First-principles data

Crystal & Space group & Theory & Result \\
\hline
CaInP & Pnma, no. 62 & r2SCAN+SOC & spin-splitting energy ΔE (VB) 0.00 meV; valence-band spin-splitting strength αv 0.00 eV Å; conduction-band spin splitting 0.00 meV; spin-splitting coefficient α for conduction electrons 0.00 eV Å \\
KScP2Se7 & C2, no. 5 & r2SCAN+SOC & spin-splitting energy ΔE (VB) 9 meV; valence-band spin-splitting strength αv 0.34 eV Å; conduction-band spin splitting 23 meV \\
Ca4SbBr5 & C2/m, no. 12 & r2SCAN+SOC & spin-splitting energy ΔE (VB) 0.00 meV; valence-band spin-splitting strength αv 0.00 eV Å; conduction-band spin splitting 0.00 meV; spin-splitting coefficient α for conduction electrons 0.00 eV Å \\
KAgO2 & Pmmm, no. 47 & r2SCAN+SOC & spin-splitting energy ΔE (VB) 0.00 meV; valence-band spin-splitting strength αv 0.00 eV Å; conduction-band spin splitting 0.00 meV; spin-splitting coefficient α for conduction electrons 0.00 eV Å \\
GeAs4Te7 & P-3m1, no. 164 & r2SCAN+SOC & spin-splitting energy ΔE (VB) 0.00 meV; valence-band spin-splitting strength αv 0.00 eV Å; conduction-band spin splitting 0.00 meV; spin-splitting coefficient α for conduction electrons 0.00 eV Å \\
Tl3TeCl & C2/m & r2SCAN+SOC & spin-splitting energy ΔE (VB) 0.00 meV; valence-band spin-splitting strength αv 0.00 eV Å; conduction-band spin splitting 0.00 meV; spin-splitting coefficient α for conduction electrons 0.00 eV Å \\
Ba3Ga2TiO8 & P-3m1, no. 164 & r2SCAN+SOC & spin-splitting energy ΔE (VB) 0.00 meV; valence-band spin-splitting strength αv 0.00 eV Å; conduction-band spin splitting 0.00 meV; spin-splitting coefficient α for conduction electrons 0.00 eV Å \\
CsCdAuSe2 & Cmme & r2SCAN+SOC & spin-splitting energy ΔE (VB) 0.00 meV; valence-band spin-splitting strength αv 0.00 eV Å; conduction-band spin splitting 0.00 meV; spin-splitting coefficient α for conduction electrons 0.00 eV Å \\
Rb2AgAsS4 & Fddd, no. 70 & r2SCAN+SOC & spin-splitting energy ΔE (VB) 0.00 meV; valence-band spin-splitting strength αv 0.00 eV Å; conduction-band spin splitting 0.00 meV; spin-splitting coefficient α for conduction electrons 0.00 eV Å \\
C24H31KN4O16 & P-1, no. 2 & r2SCAN+SOC & spin-splitting energy ΔE (VB) 0.00 meV; valence-band spin-splitting strength αv 0.00 eV Å; conduction-band spin splitting 0.00 meV; spin-splitting coefficient α for conduction electrons 0.00 eV Å \\
K2MgCuH5 & Cmc21 & r2SCAN+SOC & spin-splitting energy ΔE (VB) 73 meV; conduction-band spin splitting 11 meV \\
Ca3PbPo4 & Pmmm, no. 47 & r2SCAN+SOC & spin-splitting energy ΔE (VB) 0.00 meV; valence-band spin-splitting strength αv 0.00 eV Å; conduction-band spin splitting 0.00 meV; spin-splitting coefficient α for conduction electrons 0.00 eV Å \\